Calculated properties

* cubic Pt4NiU [F-43m, no. 216]: HISS D(E) averaged from about 0.4 eV below to about 0.4 eV above EF 0.818 states/eV per atom
* HPN2 [P212121], (100) surface, 7.0 Å film: HISS conduction band minimum below the vacuum level 3.31 eV
* trigonal Ru2PbO6 [P-31m, no. 162], (11-20)-oriented surface, 10.5 Å film: r2SCAN+rVV10 E_surf 0.91 J/m2
* trigonal IrCdRbCl6 [P312, no. 149], (11-20)-oriented surface, 9.8 Å film: PBEsol E_surf 0.38 J/m2
* monoclinic AlZnLa [C2/m, no. 12]: v2-sregTM D(E) averaged from about 0.2 eV below to about 0.2 eV above EF 0.507 states/eV per atom
* monoclinic Al2GaIn7P6As4 [C2, no. 5]: r2SCAN+D3(BJ) me* 0.08 m_e
* Zr2S [Cmcm]: PBEsol calculated energy gap 0.00 eV
* TiMo3Si2C6 [P3m1], N substituting for C (site 5 of 6), 1 in 24: PBEsol (remark: doubtful: the cells may differ in a second way, such as a distortion that only some of them made, so their differences needn't come from the stated change) D(E) averaged from about 0.4 eV below to about 0.4 eV above EF 0.411 states/eV per atom
* tetragonal Cs2ClF [P4/mmm, no. 123]: PBEsol crystallographic density Dx 3.799 g/cm³, average distance from each atom to its closest neighbor 3.270 Å, mean interatomic distance between fluorine and its 6 nearest neighbouring atoms 3.271 Å, mean interatomic distance between chlorine and its 6 nearest neighbouring atoms 3.271 Å
* monoclinic AgAuS4 [P2/c, no. 13]: LDA calculated largest gap near EF 0.234 eV, calculated energy gap between occupied and unoccupied states 0.234 eV
* trigonal Al2InPSb2 [P3m1, no. 156], (11-20)-oriented surface, 10.7 Å film: r2SCAN+SOC conduction band minimum below the vacuum level 4.14 eV
* tetragonal Al5Ni2Nb [I4/mmm, no. 139], (100)-oriented surface, 7.9 Å film: EV93 WF 4.03 eV
* LaScAl4 [C2/m]: r2SCAN unit-cell parameter a 9.609 Å, length of lattice vector b 5.546 Å, cell parameter along the c axis 9.724 Å
* ZnInF6 [R-3], (11-20) surface, 7.9 Å film: HSE06 WF 10.86 eV
* tetragonal zinc indium selenide (ZnIn2Se4) [P-42m, no. 111], neutral point defect V_Zn, 28-atom cell: r2SCAN total spin moment ms of the cell 2 μB, largest local spin magnetic moment μ_spin 0.348 μB
* ZrTaCSn [P-3m1]: PBEsol average volume per atom 16.4 Å³ per atom